DFT results

Calculations on an arsenic monovacancy (V_As) in rhombohedral CdGaAsS (space group R3m) with r²SCAN with HSE06 band edges (remark: further charges may be stable) yield a transition level ε(+3/+1) measured from the VBM of 0.39 eV, a transition level ε(+3/+1) measured down from the CBM of 1.00 eV, a transition level ε(+1/0) measured from the VBM of 0.91 eV, a donor ionization energy (+1/0) of 0.48 eV, an acceptor ionization energy (0/-1) of 1.18 eV and a transition level ε(0/-1) measured down from the CBM of 0.21 eV. With r²SCAN with HSE06 band edges, we obtain for a substitutional vanadium impurity at the tungsten site in triclinic La₂W₂O₉ (Wyckoff site 2i, x = 0.34, y = 0.35, z = 0.8) a transition level ε(+1/-1) measured from the VBM of 1.50 eV, a transition level ε(+1/-1) measured down from the CBM of 2.99 eV, a transition level ε(-1/-2) measured from the VBM of 3.60 eV and a transition level ε(-1/-2) measured down from the CBM of 0.89 eV. With r²SCAN+rVV10 with HSE06 band edges, we obtain for a copper interstitial (Cuᵢ) in α-As₂Se₃ (at the chemical potential limit most favorable to the defect) a formation energy with the Fermi level at midgap of 0.51 eV. Calculations on the (101) surface of YbPd2Si2 (space group I4/mmm) (ending in Pd over Si) with DFT (r2SCAN) yield an electron work function of 4.89 eV. With DFT (r2SCAN), we obtain for the (001) surface of MnP-type FeP (space group Pnma) (ending in P over Fe) an electron work function of 5.24 eV. Calculations on a (101̄1)-oriented rhombohedral ScAlCO surface (space group R3̄m) (outermost layer half a layer of Sc, subsurface O) with DFT (r2SCAN) yield a direction-averaged surface stress (tensile positive) of 0.6 N/m. Calculations on Geᵢ migration in zinc-blende BN (2+ charge state) with CCSD(T) embedded in RPA+ (remark: this method missed its lab check) yield an energy barrier for migration in three dimensions of 4.94 eV. Calculations on a sulfur-on-bismuth antisite defect (S_Bi) in wittichenite (BiCu₃S₃) (at the chemical potential limit most favorable to the defect) with r²SCAN with HSE06 band edges (remark: further charges may be stable) yield a formation energy at the VBM for charge state -1 of 3.00 eV and a formation energy at the VBM for charge state -3 of 5.36 eV.